First-principles data

* ordered In0.5Al0.5Se in I-4m2: r²SCAN formation energy -0.72 eV/atom